First-principles data

beta-Zr₂N₂S by PET-OMAD-S (machine-learned potential) -> formation energy from the elements -1.88 eV/atom
AlTaO₄ (space group No. 12) by DFT (PBEsol) (remark: without LO-TO splitting) -> ω_max(Γ) 943 cm^-1
In₂BAs₃ (space group No. 156) by DFT (PBEsol) -> mean density of states in a window of roughly ±0.2 eV centred on E_F 0.068 states/eV per atom
In₂Al₄PAs₅ (space group No. 156) by DFT (PBEsol) -> formation energy from the elements -0.18 eV/atom
La2CdGe (space group Amm2) by DFT (PBEsol) (remark: doubtful: it includes the strain energy of another functional's geometry) -> formation energy from the elements -0.54 eV/atom
LiSbTe2 (space group R-3m) by DFT (PBEsol) (remark: doubtful) -> average ε_∞ 20.63, direction-averaged n(0) 4.542
Al2PAs (space group R3m), +1.5% biaxial strain in the (0001) plane by RPBE -> mean atomic volume 23.2 Å³ per atom
SbSI (space group P21/m), -1.5% uniaxial strain along [100], other dimensions held by HSE06@PBE -> calculated VBM–CBM gap 1.97 eV; vs measured: unstrained SbSI (phase not stated): band gap = 1.84 eV (indirect, microrods)
cubic perovskite PbVO₃ by PW91 (remark: doubtful) -> spin polarization near E_F 59.56 %, maximum atom-resolved spin moment 1.033 Bohr magnetons
TiB (space group No. 62), biaxial ε_∥ = -1.6%, (001) plane by optB88-vdW -> mean density of states in a window of roughly ±0.2 eV centred on E_F 0.497 states/eV per atom
CoNiSb₆ (space group No. 12) by DFT (PBE) -> lattice parameter a 12.95 angstrom, b-axis length 9.172 angstrom, c 9.173 angstrom, β (conventional cell) 134.8 degrees
Al4SbAs3 (space group P-43m), +0.75% biaxial strain in the (001) plane by DFT (PBEsol) -> total energy per atom referenced to zero strain 0.834 meV/atom, average in-plane stress (tensile positive) 0.743 GPa
TaNbW₅Mo (space group No. 160), biaxial ε_∥ = +1.6%, (0001) plane by r2SCAN meta-GGA -> lattice parameter a 4.597 angstrom, c 21.84 angstrom, mass density 16.06 g/cm3, average nearest-neighbor distance ⟨d_NN⟩ 2.703 angstrom, shortest bond length from Nb to its first coordination sphere 2.727 angstrom, maximum distance from Nb to its first-shell neighbors 2.825 angstrom
In₂Ga₂SiO₈ (space group No. 12) by DFT (PBE) -> lattice parameter a 13.15 angstrom, b-axis length 3.128 angstrom, c 9.781 angstrom, mass density 5.373 g/cm3, average nearest-neighbor distance ⟨d_NN⟩ 1.868 angstrom, β (conventional cell) 126.2 degrees
Al₆N₅P (space group No. 8) by r2SCAN meta-GGA (remark: doubtful) -> reciprocal of the direction-averaged inverse hole effective mass 0.414 m0
MoTeO₆ (space group No. 31) by DFT-LDA (remark: doubtful) -> mean density of states in a window of roughly ±0.4 eV centred on E_F 0.176 states/eV per atom